[rev-vdW-DF2] Sn2Se3Te (space group Pm, monoclinic): density of states within about 0.2 eV of the Fermi level = 0.127 states/eV per atom
[PBEsol] La4Sc (space group I4/mmm, tetragonal), (110)-oriented surface, 10.2 Å slab: density of states within about 0.2 eV of the Fermi level = 1.872 states/eV per atom
[r2SCAN] LaPdZnGe2 (space group I-4m2, tetragonal), (100)-oriented surface, 8.4 Å slab: density of states within about 0.2 eV of the Fermi level = 0.442 states/eV per atom
[v2-sregTM] Zr2Sn (space group I4/mcm, tetragonal), (101)-oriented surface, 10.9 Å slab: density of states within about 0.2 eV of the Fermi level = 0.822 states/eV per atom
[HSE12] YScGe2 (space group Pmc21, orthorhombic): density of states within about 0.2 eV of the Fermi level = 0.330 states/eV per atom
[HSE06] Pd5In2Ge (space group Pbam, orthorhombic), (100)-oriented surface, 11.2 Å slab: density of states within about 0.2 eV of the Fermi level = 0.282 states/eV per atom
[HSE06] Hf4AuSnN2 (space group P-6m2, hexagonal), (11-20)-oriented surface, 6.5 Å slab: density of states within about 0.2 eV of the Fermi level = 0.446 states/eV per atom
[HSE06] Hf2CoAu (space group P21/m, monoclinic), (001)-oriented surface, 12.2 Å slab: density of states within about 0.2 eV of the Fermi level = 0.455 states/eV per atom